When tetragonal CaAl2HfO6 (P4/mmm, no. 123) is calculated with HSEsol, the calculated minimum direct energy gap is 4.387 eV. We ran PET-MAD-S 1.6 (machine-learned potential) on MoAl3 (I4/mmm) and found that its elastic modulus C11 is 157.5 GPa, its elastic modulus C12 is 184.2 GPa, its elastic modulus C13 is 58.88 GPa, its elastic modulus C33 is 271.2 GPa and its elastic modulus C44 is 94.43 GPa. We ran DFT-PBE on orthorhombic TaRu3C4 (Cmmm, no. 65) and found that its crystallographic density Dx is 10.72 g cm⁻³, its mean nearest-neighbor separation is 2.161 Å, its a-axis lattice constant is 5.904 Å, its cell length b is 8.741 Å, its c is 3.193 Å and its average nearest-neighbor distance at the 6-coordinate Ru site is 2.167 Å. When orthorhombic SrFeOS (Pmmm, no. 47) is calculated with DFT-PBE, the V/N is 18.7 A^3/atom. We ran r2SCAN+rVV10 on MoSn2S6 (C2/m) (+1% uniaxial strain along [100]) and found that its net spin moment is 0.18 μ_B/atom. We ran r2SCAN+rVV10 on PbBr2 (Pnma) (+1% uniaxial strain along [100]) and found that its ΔE vs. the undeformed cell is 0.169 meV atom⁻¹ and its uniaxial stress σ (positive in tension) is 0.212 GPa. When monoclinic Hf2Ta3C5 (C2/m, no. 12) (-3% uniaxial strain along [010]) is calculated with DFT-PBE (remark: doubtful), the ΔE vs. the undeformed cell is 23.36 meV atom⁻¹. When tetragonal Hf3SnO8 (P-4m2, no. 115) is calculated with DFT-PBEsol, the crystallographic density Dx is 9.801 g cm⁻³, the mean nearest-neighbor separation is 2.047 Å, the a-axis lattice constant is 3.561 Å, the c is 10.45 Å and the average nearest-neighbor distance at the 4-coordinate Sn site is 2.056 Å. When tetragonal RuPt (P4/mmm, no. 123) (+0.8% biaxial strain in the (001) plane) is calculated with DFT (r2SCAN), the relative change in the (001) interplanar spacing is -0.825 %. When rhombohedral PtSTe (R3m, no. 160) is calculated with PBE+D3(BJ), the crystallographic density Dx is 9.572 g cm⁻³, the mean nearest-neighbor separation is 2.579 Å, the a-axis lattice constant is 3.688 Å, the c is 15.68 Å and the average nearest-neighbor distance at the 6-coordinate Pt site is 2.600 Å. We ran SevenNet-0+D3(BJ) (machine-learned potential) on TiSi3O8 (P-4m2) (at 6 GPa) and found that its V/N is 18.1 A^3/atom. When orthorhombic TaNbO5 (Pmm2, no. 25) (+1% uniaxial strain along [001]) is calculated with DFT-PBE, the maximum first-shell O–neighbour separation r_max is 2.222 Å and the strain averaged over the two transverse directions is -0.356 %.